- HfO$_2$ in the tetragonal P42/nmc phase, stress-free: r2SCAN (remark: the same calculation in r2SCAN+rVV10 missed its lab check) energy difference from the polar Pca2_1 phase, E − E(Pca2_1) 82.7 meV per formula unit
- free-standing (01-11) film of 2 cation layers cut from hexagonal (P-3m1) La2O3, indexed on a 3.9 × 3.9 × 6.1 Å cell, bare: r2SCAN+rVV10 (remark: not checked against measurements) E$_{surf}$ (mean of both faces) 0.89 J/m², energy relative to the bulk hexagonal (P-3m1) phase 761.9 meV per cation, size of the vacuum-level shift from one face to the other 0.00 eV
- reaction Sc(CH3CH(CH2)CH3)Br2* → Sc(CH3C(CH2)CH3)Br2* + H* on Al/Sc-terminated Al3Sc(111): RPBE//rev-vdW-DF2 (remark: this method puts whole depositions too far uphill) reaction energy with each species adsorbed separately -0.06 eV
- wurtzite Ga$_{0.75}$Sc$_{0.25}$N alloyed with Al at 25% of the cation sites, stress-free, one quasi-random Ga24Sc12Al12N48 cell, single domain: LDA (remark: not checked against measurements) elastic constant C$_{11}$ 311 GPa, elastic constant C$_{12}$ 150 GPa, elastic constant C$_{13}$ 128 GPa, elastic constant C$_{33}$ 259 GPa, elastic constant C$_{44}$ 85 GPa
- OH adsorbed on Cu(111), 0.9 nm² cell: rev-vdW-DF2 (remark: at best metastable in rev-vdW-DF2) work function at a coverage of 11.1 per nm² 5.46 eV, q$_{Bader}$ per adsorbate (average, 11.1 nm⁻²) -0.53 e
- gaseous WBr4⁻, quartet, anion of: tungsten tetrabromide: ωB97M-V//ωB97X-D3(BJ) (remark: the doublet is spin-contaminated, so the true gap may differ much) electronic spin-state splitting E$_{doublet}$ − E$_{quartet}$ 0.39 eV
- a-InGaZnO (In:Ga:Zn = 1:1:2), O atom (bonded to 2 In and 1 Zn at 1.90 to 2.15 Å), defect-free, quenched sample 3: r2SCAN with semicore states (remark: such values missed their lab check; a learned potential made the glass) C_Q (e²qQ/h) of ¹⁷O 4.74 MHz
- the gas-phase reaction PdCl2(PMe3)2 → PdCl2(PMe3) + PMe3: PBE0-D3(BJ) d(Pd-P) to the leaving ligand in the reactant 2.304 angstrom, total Wiberg-Mayer bond index to the leaving ligand 0.48, relaxed force constant of the bond that breaks 144 N/m, Bader fragment charge of the leaving ligand before dissociation 0.41 e, unrelaxed electronic dissociation energy 213 kJ/mol
- MoO$_2$Cl$_2$* + SiI$_3$* → MoO$_2$Cl* + SiClI$_3$* step on the (112) surface of tetragonal MoSi$_2$ with Si termination: rev-vdW-DF2 (remark: this method puts whole depositions too far uphill; the surface itself rearranges; an adsorbate has partly split) reaction energy with each species adsorbed separately -0.71 eV
- bilayer of WSSe (S-W-Se from the bottom) on WSe2 with its upper layer shifted 5/6 of the cell's long diagonal from AbA AcA stacking, sites lettered from the bottom, anions in capitals, strained to a common lattice, AbA BaB is at 1/3: r2SCAN+rVV10 (remark: not checked against measurements) ΔE relative to AbA BaB stacking 49.12 meV per unit cell, interlayer distance between facing atomic planes 3.538 angstrom, potential step ΔV (upper minus lower vacuum) 656.7 mV
- silicon (100)-(2×1) with a single fluorine on each dimer atom, etch step (*Si)2(*SiF)Si• + SF6(g) → (*Si)2(*SiF)SiF + SF5(g) (the dangling bond taking F from SF6), 1.18 nm² cell: r2SCAN+rVV10 ΔE$_{ZPE}$ for the barrier measured from the adsorbed state -0.08 eV, zero-point contribution to the energy of the transition state above the separated reactants -0.07 eV, zero-point correction to the adsorption energy before reaction 0.01 eV, reaction ZPE change, ΔZPE_rxn (separated products minus separated reactants) -0.08 eV
- otherwise H-terminated Ge(110), cell's unreacted Ge-H bonds (9, held in place) around the step SiH3CH3(g) → SiH2CH3* + H* (at two bonded surface atoms (bare Ge and bare Ge)), 1.4 nm² cell: PBEsol Born charges (remark: not checked against measurements; rough, from few k-points) integrated molar absorption coefficient summed over their IR stretching bands (before the step, field normal to the surface) 135 km/mol
- SiGe (space group F-43m) doped with Ga to 1.5×10²¹ cm⁻³ (6.25% substitution of Si), ordered alloy, periodic array of neutral dopants, at the undoped r2SCAN lattice, no spin-orbit coupling: r2SCAN (remark: not checked against measurements) Fermi level position below the valence band maximum 0.425 eV, distance of the Fermi level below the bottom of the conduction band 1.118 eV
- ordinary Al–O bond in the vicinity of the interface of amorphous Al$_2$O$_3$ on amorphous InGaZn$_4$O$_7$, 2.9 Å into the amorphous Al2O3 from interface 1, total charge 0, reaction: Al-O + H2O → Al-OH + H-O: r2SCAN+rVV10 + transition-state theory with a kT/h prefactor (remark: one path at one site in one model; the bonds that change differ from those named; more than one step, with one saddle converged; not checked against measurements) log₁₀ of the forward reaction rate (s⁻¹) including zero-point energy at 125 °C -2.4, log₁₀ of the forward reaction rate (s⁻¹) including zero-point energy at 400 °C 4.1, log10 of the ZPE-corrected reverse rate constant in s⁻¹ at 125 °C 3.0, log10 of the ZPE-corrected reverse rate constant in s⁻¹ at 400 °C 7.3
- gaseous La(OMe)2, name: dimethoxolanthanum: ωB97X-D3(BJ) central atom–ligand distance d(La–O) 2.147 angstrom, O–La–O angle 113 deg
- self-trapped holes (a peroxide at charge +2) in amorphous In-Ga-Zn oxide (In:Ga:Zn = 5:1:3), on atoms within a few Å of an O site at the top of the valence band, originally bonded to Zn at 1.90 Å, Zn at 1.94 Å, Zn at 1.95 Å, In at 2.64 Å: HSE06 (relaxed in HSE06) (remark: a learned potential made the glass; not checked against measurements, and a related check on crystals missed; one site in one model) E$_c$ − ε(2+/0) 1.11 eV, E$_c$ − ε(2+/+) 0.92 eV, E$_c$ − ε(+/0) 1.30 eV, ε(2+/0) − E$_v$ 1.05 eV, ε(2+/+) − E$_v$ 1.24 eV, ε(+/0) − E$_v$ 0.86 eV
- amorphous oxide of In and Zn in the atomic ratio 1:5, O atom (bonded to 1 In and 3 Zn; 3.75 Å from the defect) at interstitial H (charge -1; as a hydroxyl; nearest metals Zn at 2.3 Å, Zn at 2.3 Å, Zn at 2.6 Å, Zn at 2.7 Å and Zn at 2.9 Å): HSE06 on r2SCAN geometries (remark: such values missed their lab check; a learned potential made the glass; it may ionize in a larger cell; metals trap two of the electrons, and in HSE06 such forms are almost never as stable as charge +1) C_Q (e²qQ/h) of ¹⁷O -2.08 MHz
- a-InGaZnO (In:Ga:Zn = 1:2:1), O atom (bonded to 1 In and 2 Ga at 1.89 to 2.13 Å), defect-free, quenched sample 4: r2SCAN with semicore states (remark: such values missed their lab check; a learned potential made the glass) C_Q (e²qQ/h) of ¹⁷O 5.77 MHz
- rutile TiO2 with 1 Sn for Ti in 8 formula units, (001) film at 0% biaxial strain, space group C2/m, the ideal rutile cell's axes a ≤ b: r2SCAN+rVV10 (remark: this method missed its lab check; r2SCAN+rVV10 missed a lab check of how strain shifts anatase's soft mode; undoped rutile TiO2 comes out much too soft) soft-mode frequency (E ∥ a) 44 cm-1, soft-mode wavenumber along b 44 cm-1, soft-mode wavenumber along c 86 cm-1, fraction of the a-axis ionic permittivity due to the soft mode 0.50, Δε$_{soft}$/ε$_{ion}$ along b 0.50, ratio of the soft-mode dielectric strength to the ionic permittivity along c 0.57
- free pair of neutral rhodium and lanthanum atoms, lowest electronic state found: scalar-relativistic r2SCAN ε$_{HOMO}$(R = 0.35 Å) -4.95 eV, ε$_{HOMO}$(R = 0.4 Å) -4.61 eV, ε$_{HOMO}$(R = 0.45 Å) -3.91 eV, ε$_{HOMO}$(R = 0.5 Å) -4.33 eV, ε$_{HOMO}$(R = 0.6 Å) -5.35 eV, ε$_{HOMO}$(R = 0.7 Å) -3.68 eV
- clean (110) surface of tungsten, tetrakis(dimethylamido)hafnium adsorbed on a full inhibitor layer of 1,3-dimethylimidazol-2-ylidene (bound by IMe → C5H7N2* + ½ H2; 3.4 per nm²), 1.48 nm² cell: transition-state theory on optB88-vdW//r2SCAN+rVV10 (remark: not checked against measurements; with estimated vibrations) activation energy for molecular desorption from the Arrhenius equation at 250 °C 0.77 eV, log10(k$_{des}$/s⁻¹) for molecular desorption at 150 °C 9.9, log10(k$_{des}$/s⁻¹) for molecular desorption at 250 °C 11.7, log10(k$_{des}$/s⁻¹) for molecular desorption at 350 °C 12.9
- low-density amorphous structure of InGaZnO$_4$ at 5.53 grams per cubic centimetre, O atom (bonded to 1 In, 1 Ga and 1 Zn; 3.86 Å from the defect) at an O vacancy (charge 0; the missing O was bonded to 1 In and 2 Ga; nearest metals Ga at 1.5 Å, In at 1.7 Å, Ga at 2.5 Å, Zn at 3.3 Å and In at 3.4 Å): r2SCAN (remark: not checked against measurements; a learned potential made the glass; with the core hole its sign may differ) initial-state O 1s core-level binding energy shift relative to the O average in the defect-free film -0.45 eV, initial-state oxygen 1s core-electron binding energy minus that of the same atom without the defect -0.36 eV
- the aqueous cleavage of the Si-N bond of Si(NH2)-NH at a corner of the cage Si4(NH)6, whose other corners bear H (a cluster model of silicon nitride) by HF2⁻, 3 further explicit waters, etchant at 1 mol/L, associative path: ωB97M-V/SMD//B3LYP-D4 (remark: this method missed its lab check) electronic energy change on forming the reactant complex from the isolated reactants -47.5 kJ/mol, E$_{el}$(TS1, Si-F formation) − E$_{el}$(separated reactants) -41.7 kJ/mol, electronic energy of adduct IM1 with respect to the separated reactants -102.0 kJ/mol, electronic energy ΔE of intermediate 2 (adduct) referenced to the free reactants -102.0 kJ/mol, electronic energy of the second transition state (Si–N bond breaking) with respect to the isolated reactants -98.2 kJ/mol, electronic energy of the product complex relative to the isolated reactants -151.6 kJ/mol
- gaseous AlF3(NHMe2)⁻, doublet, in loosely held pieces, anion of: (dimethylamine)trifluoroaluminium: ωB97X-D3(BJ) (remark: the ion is at best metastable) shortest Al–F distance 1.705 angstrom, distance between Al and N 3.857 angstrom
- SiMe3Cl adsorbed on bare wurtzite ZnO(10-10), coverage 0.75 per nm², intact: r2SCAN+rVV10 (remark: at best metastable, as a reacted form is lower in r2SCAN+rVV10) net Bader charge of the adsorbate 0.08 e, vacuum level shift upon adsorption -0.86 eV
- gaseous hexacarbonylchromium (Cr(CO)6), O atom (bonded to C; one of 6 alike), isolated molecule: PBEsol ΔSCF on r2SCAN+rVV10 geometries E$_B$(O 1s) (E$_{vac}$ = 0, calibrated to one experimental line) 539.90 eV, O 1s binding energy shift relative to O bonded to 2 H in gas-phase H$_2$O 0.00 eV
- a shorted capacitor of wurtzite Al0.67Sc0.33N (0001) between Ti-ended TiN(111) electrodes, 8 cation planes thick, ordered alloy with zigzag chains of the rarer cation, rock-salt TiN strained to fit the film, abrupt single-domain model: PBEsol on r2SCAN+rVV10 geometries (remark: the same calculation in r2SCAN+rVV10 missed its lab check; the electrode is strained by up to 5.6%; includes any change in the interface's bonding) n-type Schottky barrier for P away from the electrode relative to P toward it -0.95 eV
- (H$_2$)_i in a-GaZnO (Ga:Zn = 1:5), Fermi level at the conduction band minimum, against H2 gas: HSE06 (relaxed in HSE06) (remark: a learned potential made the glass; not checked against measurements) site-to-site standard deviation of the formation energy E$_f$ of undissociated H$_2$ beside voids (charge 0) 0.10 eV
- zinc-blende aluminum monophosphide (F-43m), C$_\text{Al}$ defect: HSE06 (remark: a lower state may be missing; a charge may not be stable; this method missed its lab check) ε(0/-) − E$_v$ 2.22 eV, E$_c$ − ε(0/-) 0.06 eV
- addition MoO$_2$I$_2$(g) + N$_2$H$_4$(g) → MoO(NH$_2$NH)(OH)I$_2$(g): PW6B95-D3(BJ)//ωB97X-D3(BJ) (remark: not checked against measurements) activation enthalpy at 298 K relative to the separated reactants on the singlet surface 49.1 kJ/mol
- complexation equilibrium [Mn(H$_2$O)$_6$]²⁺ + C$_3$H$_2$O$_4$²⁻ ⇌ [Mn(C$_3$H$_2$O$_4$)(H$_2$O)$_4$] + 2 H$_2$O in water, ligand, in any protonation state: malonate: PBE0-D3(BJ)/SMD//B3LYP-D4 with 12 explicit outer waters (remark: the same calculation in ωB97M-V/SMD missed its lab check; the method's mean absolute error on like measurements is 2.2 log units) log10 of the complex formation constant at 25 °C 6.3
- amorphous TiO2 with 4.1 OH per nm², reaction O-H* + HfCl4 → O-HfCl3* + HCl at a full inhibitor layer of butylphosphonic acid (bound by BuPO3H2 + OH* → PC4H10O3* + H2O; 3.4 per nm²), less one molecule per cell,, 1.46 nm² cell, gas at 10 Pa: transition-state theory on r2SCAN+rVV10 (remark: not checked against measurements; from a constrained structure, not a true saddle; one patch of a glass that a learned potential made; the products lie above the transition state; the reference layer relaxed to a lower form; with estimated vibrations) log10 of the net rate per site in s⁻¹ at 150 °C, ignoring competing reactions -14.8, log10 of the net rate per site in s⁻¹ at 250 °C, ignoring competing reactions -9.4, log10 of the net rate per site in s⁻¹ at 350 °C, ignoring competing reactions -7.3